Compound	Symmetry	System	Theory	Remark	Result
NiAlLa$_2$O$_6$	C2/m, monoclinic	-	PBEsol	-	calculated electronic band gap 0.00 eV
ZnCuIr$_2$	P4mm, tetragonal	-	SOGGA	-	atomic volume 13.2 Å3/atom
ordered MgSiP$_{1.5}$Sb$_{0.5}$	C2, monoclinic	-	PBEsol	without LO-TO splitting	highest phonon wavenumber at q = 0 (without LO–TO splitting) 470 cm^-1
Ir$_2$Nb$_3$Zr$_3$	Pmm2, orthorhombic	-	r2SCAN	-	enthalpy of formation -0.47 eV atom⁻¹
W3Pt6CoCu2	Cmmm	-	vdW-DF-cx+SOC	-	density of states N(E) averaged over approximately E$_F$ ± 0.4 eV 0.774 states/eV per atom; maximum local spin moment 1.804 μ_B; maximum absolute local orbital moment 0.120 μ_B
MoZrN	Pmn2$_1$, orthorhombic	-	PBEsol	-	resistivity ρ at 300 K 32.2 μΩ·cm
ZrLiNaSe$_3$	C2/m, monoclinic	(001) plane strained biaxially by -0.8%	PBEsol	-	lowest optical phonon frequency at Γ (imaginary shown as negative) 57.26 cm^-1
FeK$_2$GeTe$_4$	I-42m, tetragonal	uniaxially strained by +1% along [001]	PBEsol	-	lowest optical phonon frequency at Γ (imaginary shown as negative) 43.58 cm^-1
LuYPAsO$_8$	I-4m2, tetragonal	-	PBEsol	-	static dielectric constant 9.9
Sc$_3$GeSe$_2$	Immm, orthorhombic	-	TM	-	atomic volume 20.3 Å3/atom
Ba$_2$Br$_5$	Ibam, orthorhombic	(001) plane strained biaxially by -1.5%	vdW-DF-cx	doubtful	density of states N(E) averaged over approximately E$_F$ ± 0.4 eV 0.243 states/eV per atom
ScLiK$_2$I$_2$Br$_4$	I4/m, tetragonal	+1.5% (110) biaxial strain, out-of-plane dimension fixed	r2SCAN	without LO-TO splitting	highest phonon wavenumber at q = 0 (without LO–TO splitting) 255 cm^-1